Simulation summary

* reaction of WO2(CH3O)Cl with CH3OH to form WO2(CH3O)2 and HCl in the gas phase: ωB97X-D3(BJ) W-Cl distance (reacting bond in the first reactant) 2.27 Å, W-Cl Mayer bond order (reacting bond in the first reactant) 1.05, Hirshfeld charge on the W in the first reactant 0.84 e, H-O distance (reacting bond in the second reactant) 0.96 Å, H-O Mayer bond order (reacting bond in the second reactant) 0.98
* ligand-exchange intermediate for WOCl4(g) + In(CH3)3(g) → WO(CH3)Cl3(g) + In(CH3)2Cl(g), total spin 0, having both the existing and the new bonds: ωB97X-D3(BJ) W-Cl distance (bond that the reaction breaks) 2.47 Å, W-Cl Mayer bond order (bond that the reaction breaks) 0.67, In-C distance (bond that the reaction breaks) 2.30 Å, In-C Mayer bond order (bond that the reaction breaks) 0.53, W-C distance (bond that the reaction forms) 2.52 Å, W-C Mayer bond order (bond that the reaction forms) 0.50
* W(NH2)3Cl3 + NH3 → W(NH2)4Cl2 + HCl TS (protolysis, gas phase), reaction step 2 of 2 on the singlet potential energy surface: ωB97X-D3(BJ) W-Cl distance (bond that the reaction breaks) 4.16 Å, W-Cl Mayer bond order (bond that the reaction breaks) 0.03, H-N distance (bond that the reaction breaks) 2.62 Å, H-N Mayer bond order (bond that the reaction breaks) 0.00, W-N distance (bond that the reaction forms) 1.98 Å, W-N Mayer bond order (bond that the reaction forms) 1.22
* gas-phase formation of WO2(C2H5)2 and Zn(C2H5)Cl from WO2(C2H5)Cl and Zn(C2H5)2 via ligand exchange: ωB97X-D3(BJ) W-Cl distance (reacting bond in the first reactant) 2.27 Å, W-Cl Mayer bond order (reacting bond in the first reactant) 1.07, Hirshfeld charge on the W in the first reactant 0.78 e, Zn-C distance (reacting bond in the second reactant) 1.96 Å, Zn-C Mayer bond order (reacting bond in the second reactant) 0.97, Hirshfeld charge on the Zn in the second reactant 0.48 e
* the gas-phase protolysis WCl6 + CH3C(O)OH → W(CH3C(O)O)Cl5 + HCl: ωB97X-D3(BJ) W-Cl distance (reacting bond in the first reactant) 2.27 Å, W-Cl Mayer bond order (reacting bond in the first reactant) 1.17, Hirshfeld charge on the W in the first reactant 0.57 e, H-O distance (reacting bond in the second reactant) 0.97 Å, H-O Mayer bond order (reacting bond in the second reactant) 0.95